DFT results

When the reaction Ru(CH2CHCHCH2)(PhEt)* → Ru(cyclo[C(CHCH3)CHCHCHCHCH])(CH2CHCHCH2)* + H* on Ru(10-11) (PhEt: ethylbenzene) is calculated with harmonic transition-state theory on r2SCAN+rVV10//rev-vdW-DF2 (remark: the same calculation in rev-vdW-DF2 missed its lab check on barriers; a bond is so stretched that an adsorbate may be little more than its pieces), the common logarithm of the rate constant of the back reaction in s⁻¹ per site, at 300 °C and unit coverages is 1.9.
When the reaction CoH(tmeda)Cl* → Co(tmeda)Cl* + H* on Co(0001) (tmeda: tetramethylethylenediamine) is calculated with harmonic transition-state theory on r2SCAN+rVV10//rev-vdW-DF2 (remark: the same calculation in rev-vdW-DF2 missed its lab check on barriers; a pose with a barely broken bond is lower; only an estimate, as no saddle converged), the common logarithm of the rate constant of the back reaction in s⁻¹ per site, at 300 °C and unit coverages is 9.9.
We ran harmonic transition-state theory on RPBE//rev-vdW-DF2 on Si2H6* dissociation to SiH3SiH2* + H* over Si-precovered, Si-terminated Mo3Si(110) (8.9 adatoms/nm²) (1.35 nm² cell) and found that its common logarithm of the rate constant of the back reaction in s⁻¹ per site, at 300 °C and unit coverages is 0.6 and its log10 of the reaction probability per gas-surface collision at 300 °C is -9.3.
We ran harmonic transition-state theory on optB88-vdW//rev-vdW-DF2 on the reaction SiH2I2* → SiH2I* + I* on Si-terminated NbSi2(10-12) precovered with 13.7 Si per nm² (1.53 nm² cell) (remark: the same calculation in rev-vdW-DF2 missed its lab check on clean surfaces' barriers; the surface itself rearranges; the layer has a lower arrangement that the search missed) and found that its common logarithm of the rate constant of the back reaction in s⁻¹ per site, at 300 °C and unit coverages is -0.4.
When the elementary step N2O* → NO* + N* on Mo(110) precovered with 2.3 cyclopentadienyl groups per nm² (1.75 nm² cell) is calculated with harmonic transition-state theory on rev-vdW-DF2 (remark: this method missed its lab check on clean surfaces' barriers), the common logarithm of the rate constant of the back reaction in s⁻¹ per site, at 300 °C and unit coverages is -8.2 and the log10 of the unblocked reaction probability per gas-surface encounter at 300 °C (no blocking by the layer) is 0.0.
When the reaction Al(CH3)3* → Al(CH3)2* + CH3* on Al/Ir-terminated IrAl(110) precovered with 2.9 PF3 per nm² (1.02 nm² cell) is calculated with harmonic transition-state theory on r2SCAN+rVV10//rev-vdW-DF2 (remark: the same calculation in rev-vdW-DF2 missed its lab check on clean surfaces' barriers; a bond is so stretched that an adsorbate may be little more than its pieces; no saddle, as the path falls straight to the products), the common logarithm of the rate constant of the back reaction in s⁻¹ per site, at 300 °C and unit coverages is 6.6.
We ran harmonic transition-state theory on rev-vdW-DF2 on the reaction Co(acac)3* → Co(acac)2* + acac* on Al/Co-terminated CoAl(110) (acac: acetylacetonate) (remark: this method missed its lab check on barriers; the program warned about an electronic state; DFT didn't follow the whole path) and found that its common logarithm of the rate constant of the back reaction in s⁻¹ per site, at 300 °C and unit coverages is -5.9.
We ran harmonic transition-state theory on rev-vdW-DF2 on the decomposition of NiCl2* to NiCl* + Cl* over Al/Ni-terminated NiAl(110) in the presence of coadsorbed C2H5 (5.3 nm⁻²) (0.94 nm² cell) (remark: this method missed its lab check on clean surfaces' barriers; an adsorbed state may be short-lived; the layer rearranges into a lower form than its reference; the layer has a lower arrangement that the search missed; the saddle has no imaginary mode on a rigid slab; counts from the reactant's rearranged layer; the top may be too high, as its layer is in a higher form than the reactant's) and found that its common logarithm of the rate constant of the back reaction in s⁻¹ per site, at 300 °C and unit coverages is 3.3.
When the surface reaction AlH(CH3)2(a) → AlH(CH3)(a) + CH3(a) on Al-terminated RuAl(100) with F preadsorbed at 13.0 atoms nm⁻² (1.07 nm² cell) is calculated with harmonic transition-state theory on rev-vdW-DF2 (remark: this method missed its lab check on clean surfaces' barriers; a bond is so stretched that an adsorbate may be little more than its pieces; the layer rearranges into a higher form than its reference, and a lower one may exist; the surface itself rearranges; the barrier may be too high, as the path starts above the reactants' lowest state; the saddle has no imaginary mode on a rigid slab; the saddle is mainly another motion than the bond's breaking), the common logarithm of the rate constant of the back reaction in s⁻¹ per site, at 300 °C and unit coverages is -15.1.
When the reaction Al(CH3)(Cp)* → Al(CH3)* + (Cp)* on Al-terminated D023-ZrAl3(110) is calculated with harmonic transition-state theory on optB88-vdW//rev-vdW-DF2 (remark: the same calculation in rev-vdW-DF2 missed its lab check on barriers; no saddle, as the path falls straight to the products), the common logarithm of the rate constant of the back reaction in s⁻¹ per site, at 300 °C and unit coverages is 10.2.
We ran harmonic transition-state theory on optB88-vdW//rev-vdW-DF2 on the elementary step BH3* → BH2* + H* on Cl-covered Ir(111) with 7.8 preadsorbed Cl atoms per nm² (1.03 nm² cell) (remark: the same calculation in rev-vdW-DF2 missed its lab check on clean surfaces' barriers; the layer rearranges into a higher form than its reference, and a lower one may exist; an adsorbed state may be short-lived; the search may have missed a lower arrangement of the layer; the saddle is mainly another motion than the bond's breaking; further bonds break past the saddle) and found that its common logarithm of the rate constant of the back reaction in s⁻¹ per site, at 300 °C and unit coverages is 13.1.
When the reaction Rh(hfac)(a) + O(a) → Rh(CF3C(O)CC(CF3)O)(a) + OH(a) on Rh(100) (hfac: hexafluoroacetylacetonate) is calculated with harmonic transition-state theory on RPBE//rev-vdW-DF2 (remark: a bond is so stretched that an adsorbate may be little more than its pieces; a ligand is bound by another atom than usual; the barrier may be too low, as DFT didn't follow the whole path), the common logarithm of the rate constant of the back reaction in s⁻¹ per site, at 300 °C and unit coverages is 0.7.
When the dissociation of adsorbed SiH3SiH2SiH2 into adsorbed SiH3SiH2 and SiH2 on Ni/Si-terminated NiSi(010) (lattice parameters b < a < c) is calculated with harmonic transition-state theory on RPBE//rev-vdW-DF2 (remark: the barrier may be far too high, as the path may not begin at the reactant's lowest pose), the common logarithm of the rate constant of the back reaction in s⁻¹ per site, at 300 °C and unit coverages is 2.0.
We ran harmonic transition-state theory on r2SCAN+rVV10//rev-vdW-DF2 on the reaction Hf(NH2)(Cp)* + H* → Hf(NH2)* + CpH* on Hf/N-terminated HfN(100) (remark: the same calculation in rev-vdW-DF2 missed its lab check on barriers; close to its periodic image, so may depend on the cell's size; only an estimate, as no saddle converged) and found that its common logarithm of the rate constant of the back reaction in s⁻¹ per site, at 300 °C and unit coverages is 9.5.
When the reaction MoCl4* + SiH3* → MoCl3* + SiH3Cl* on Si-terminated Mo5Si3(110) is calculated with harmonic transition-state theory on r2SCAN+rVV10//rev-vdW-DF2 (remark: the same calculation in rev-vdW-DF2 missed its lab check on barriers; the barrier may be far too high, as the path may not begin at the reactant's lowest pose; the path may not begin at the reactant's pose), the common logarithm of the rate constant of the back reaction in s⁻¹ per site, at 300 °C and unit coverages is -4.0.
We ran harmonic transition-state theory on optB88-vdW//rev-vdW-DF2 on the surface reaction SiH2I2* → SiH2I* + I* over Si-terminated CoSi2(111) with a preadsorbed ethylcyclopentadienyl density of 3.4 per nm² (1.49 nm² cell) (remark: the same calculation in rev-vdW-DF2 missed its lab check on clean surfaces' barriers; the layer rearranges into a higher form than its reference, and a lower one may exist; the layer has a lower arrangement that the search missed; a lower path may have been missed; no saddle, and the path may rise further) and found that its common logarithm of the rate constant of the back reaction in s⁻¹ per site, at 300 °C and unit coverages is -11.6.
We ran harmonic transition-state theory on rev-vdW-DF2 on the reaction Al(CH3)3* → Al(CH3)2* + CH3* on Al-terminated γ-TiAl(110) precovered with 4.4 N(CH3)2 per nm² (1.37 nm² cell) (remark: this method missed its lab check on clean surfaces' barriers; the layer rearranges into a higher form than its reference, and a lower one may exist; the saddle has no imaginary mode on a rigid slab) and found that its common logarithm of the rate constant of the back reaction in s⁻¹ per site, at 300 °C and unit coverages is 0.7.
When the reaction Al(CH3)3Cl* + Cu* → Al(CH3)2Cl* + Cu(CH3)* on Al/Cu-terminated θ-CuAl2(101) is calculated with harmonic transition-state theory on r2SCAN+rVV10//rev-vdW-DF2 (remark: the same calculation in rev-vdW-DF2 missed its lab check on barriers; the barrier may be too low, as DFT didn't follow the whole path), the common logarithm of the rate constant of the back reaction in s⁻¹ per site, at 300 °C and unit coverages is 3.1.
We ran harmonic transition-state theory on optB88-vdW//rev-vdW-DF2 on SiH2Cl2* dissociation to SiHCl2* + H* over I-precovered (5.9 nm⁻²), Si-terminated C54-TiSi2(111) (1.36 nm² cell) (remark: the same calculation in rev-vdW-DF2 missed its lab check on clean surfaces' barriers; the surface itself rearranges; an adsorbed state may be short-lived; the layer has a lower arrangement that the search missed; counts from the reactant's rearranged layer; the top may be too high, as its layer is in a higher form than the reactant's) and found that its common logarithm of the rate constant of the back reaction in s⁻¹ per site, at 300 °C and unit coverages is 5.3.
When the reaction NiCl2* → NiCl* + Cl* on Ni-terminated δ-Ni2Si(100) (axes b < a < c) precovered with 13.4 Si per nm² (1.05 nm² cell) is calculated with harmonic transition-state theory on RPBE//rev-vdW-DF2 (remark: the surface itself rearranges; the saddle is mainly another motion than the bond's breaking), the common logarithm of the rate constant of the back reaction in s⁻¹ per site, at 300 °C and unit coverages is 3.2.
We ran harmonic transition-state theory on r2SCAN+rVV10//rev-vdW-DF2 on the reaction SiH2I2* → SiH2I* + I* on Si-terminated tetragonal MoSi2(112) precovered with 1.8 C6H6 per nm² (1.65 nm² cell) (remark: the same calculation in rev-vdW-DF2 missed its lab check on clean surfaces' barriers; an adsorbed state may be short-lived) and found that its common logarithm of the rate constant of the back reaction in s⁻¹ per site, at 300 °C and unit coverages is -1.4.
We ran harmonic transition-state theory on rev-vdW-DF2 on the reaction TaCp2N* → TaCp2* + N* on N-terminated ε-TaN(10-11) (remark: this method missed its lab check on barriers; the saddle has no imaginary mode on a rigid slab; the barrier may be far too high, as the path may not begin at the reactant's lowest pose) and found that its common logarithm of the rate constant of the back reaction in s⁻¹ per site, at 300 °C and unit coverages is 0.6.
When the reaction AlH(CH3)2* → Al(CH3)2* + H* on Al-terminated Al3Ta(110) precovered with 17.9 Ta per nm² (1.4 nm² cell) is calculated with harmonic transition-state theory on optB88-vdW//rev-vdW-DF2 (remark: the same calculation in rev-vdW-DF2 missed its lab check on clean surfaces' barriers), the common logarithm of the rate constant of the back reaction in s⁻¹ per site, at 300 °C and unit coverages is 7.8 and the log10 of the reaction probability per gas-surface collision at 300 °C is 0.0.
We ran harmonic transition-state theory on rev-vdW-DF2 on the elementary step Si2H6(ads) → SiH3SiH2(ads) + H(ads) on CsCl-structured RuSi(110) terminated by both Ru and Si, at PF3 precoverage of 3.1 nm⁻² (0.97 nm² cell) (remark: this method missed its lab check on clean surfaces' barriers; an adsorbate has partly split) and found that its common logarithm of the rate constant of the back reaction in s⁻¹ per site, at 300 °C and unit coverages is 4.6.
We ran harmonic transition-state theory on optB88-vdW//rev-vdW-DF2 on the reaction H2* + I* → HI* + H* on Al-terminated Al3Ti(110) precovered with 6.4 I per nm² (1.4 nm² cell) (remark: the same calculation in rev-vdW-DF2 missed its lab check on clean surfaces' barriers; the layer has a lower arrangement that the search missed; the surface itself rearranges; may be too fast, as any rise to the separated fragments isn't counted; a reactant or product has no intact minimum) and found that its common logarithm of the rate constant of the back reaction in s⁻¹ per site, at 300 °C and unit coverages is 6.0.